Q: What does DFT-PBEsol give for ordered K₀.₅Na₀.₅I (R3̄m)?
A: The hole effective mass (harmonic mean over directions) is 0.893 m0, the VRH shear modulus G is 7.38 GPa, the aggregate Young's modulus Y (VRH) is 18.96 GPa, the elastic stiffness constant C11 is 23.01 GPa and the elastic stiffness constant C12 is 8.77 GPa.

Task: estimate the PW91 result for a (001)-oriented CsI₃ surface (Pnma) (t_film = 15.7 Å).
Answer: EA 4.28 eV

Q: What does DFT (LDA) give for ordered Al₀.₇₅In₀.₂₅Te₀.₂₅Se₀.₃₇₅S₀.₃₇₅ (P3m1)?
A: The formation energy is -0.61 eV atom⁻¹.

Q: What does PBE+D3(BJ) give for a sheet of HfSn2S4Se2 (Cm) (2 layers) (remark: doubtful)?
A: The E_vac − E_VBM is 6.35 eV.

Task: estimate the DFT-PBE result for the (100) surface of CaNiZnP2 (I-4m2) (7.7 Å film) (remark: doubtful: it includes the strain energy of another functional's geometry).
Answer: surface energy γ 0.75 J m-2

Q: What does DFT-r2SCAN give for substitutional nitrogen on the oxygen site (6-fold site) in SrRuO₃ (I4/mcm) (16.7% N doping)?
A: The DOS within ~0.4 eV of E_F is 0.290 states/eV per atom, the DOS spin polarization near E_F is -63.53 %, the total spin magnetic moment of the cell is 1 μ_B and the maximum atom-resolved spin moment is 0.369 μ_B.

Task: estimate the DFT-PBEsol result for a (112̄0)-oriented In₂AlAs₂Sb surface (P3m1) (t_film = 4.3 Å).
Answer: mean nearest-neighbour (NN) spacing 2.544 angstrom, vertical distance between the film's topmost and bottommost nuclei 2.853 angstrom and minimum distance between any two atoms 2.436 angstrom

Q: What does DFT-PBEsol give for substitutional antimony on the germanium site in ordered Si₁.₅Ge₀.₅C (P3m1) (1 out of 4)?
A: The DOS within ~0.4 eV of E_F is 0.215 states/eV per atom.

Task: estimate the PET-OMat-S (machine-learned potential) result for PtNiGeSi (P2₁/m) (remark: without LO-TO splitting).
Answer: highest-frequency Γ mode without LO–TO splitting 347 cm⁻¹

Task: estimate the DFT-PBEsol result for TaP4 (C2/c).
Answer: formation energy -0.38 eV atom⁻¹

Q: What does PBE+D4 give for a (110)-oriented NaC surface (I4₁/acd) (t_film = 4.8 Å) (remark: doubtful: it includes the strain energy of another functional's geometry)?
A: The surface energy γ is 0.45 J m-2.

Task: estimate the HSE06@PBE result for the (100) surface of SnHfO4 (Cmmm) (13.5 Å film).
Answer: computed direct band gap 3.288 eV

Q: What does PET-OMat-S (machine-learned potential) give for ordered Co₂As₀.₇₅P₀.₂₅ (Pm)?
A: The incompressibility is 165 GPa.

Task: estimate the DFT (LDA) result for a (110)-oriented zircon-type YPO₄ surface (t_film = 9.7 Å).
Answer: surface energy γ 1.21 J m-2

Task: estimate the DFT-PBE result for a (112̄0)-oriented YAuZn₄ surface (P6/mmm) (t_film = 4.4 Å).
Answer: surface energy γ 0.90 J m-2

Q: What does DFT-PBEsol give for ordered BiGa₀.₅Al₀.₅Sb₂ (I4̄2m)?
A: The formation energy is 0.17 eV atom⁻¹.

Q: What does DFT-PBE give for Sn2GeSi (R3m)?
A: The a is 4.344 angstrom and the lattice parameter c is 21.28 angstrom.

Q: What does DFT-PBEsol give for a neutral vanadium vacancy in body-centered cubic V (supercell of 32 atoms)?
A: The DOS within ~0.4 eV of E_F is 1.488 states/eV per atom.

Q: What does rSCAN give for a sheet of ZrPtSe₂Te₂ (remark: doubtful)?
A: The E_vac − E_VBM is 5.04 eV.

Task: estimate the DFT-PBE result for a neutral B vacancy (site 1 of 2) in ScVB4 (Pmmm) (24-atom cell, from the pure elements).
Answer: defect formation energy 3.25 eV

Q: What does DFT-PBEsol give for the (001) surface of FeB (Cmcm) (10.3 Å film)?
A: The computed E_gap is 0.00 eV.
Measurements on bulk FeB (Pnma) find a band gap of 0 eV (a metal, no gap).

Q: What does DFT-r2SCAN give for a neutral missing phosphorus atom (4-fold site) in WP₂ (Cmc2₁) (supercell of 36 atoms)?
A: The DOS within ~0.4 eV of E_F is 0.293 states/eV per atom.

Q: What does revPBE+D3(BJ) give for AgTe₂Se (I4/mmm) (remark: doubtful: the cell and its end members may not have kept one structure)?
A: The enthalpy of mixing ΔH_mix from the Im3̄m end members AgTe₃ and AgSe₃ is -20.43 meV per atom.

Q: What does DFT-PBE give for a neutral tantalum-on-niobium antisite in ordered KTa₀.₅Nb₀.₅O₃ (Fm3̄m) (40-atom simulation cell, with respect to the elemental phases) (remark: doubtful: it includes the strain energy of another functional's geometry)?
A: The defect formation energy is -0.77 eV.